Computed values

the bilayer with SnSe$_{2}$ below and ZrSSe above, AbC AcB stacking, ZrSSe layered Se-Zr-S from the bottom (stacking notation starts at the bottom, capitals mark anions, common in-plane lattice imposed on the layers) was studied in rev-vdW-DF2 (remark: not checked against measurements), where its potential step (top vacuum minus bottom vacuum) equals 110.4 mV, its interlayer shear frequency ω$_{S}$ in the rigid-layer model equals 12.8 1/cm and its rigid-layer breathing mode frequency equals 30.8 1/cm. an antiparallel bilayer of GaSe-type AlSe on HfSe2 midway between AbC AccA and AbC BaaB stacking (stacking notation starts at the bottom, capitals mark anions, common in-plane lattice imposed on the layers) was studied in optB86b-vdW (remark: not checked against measurements), where its potential step (top vacuum minus bottom vacuum) equals 66.0 mV.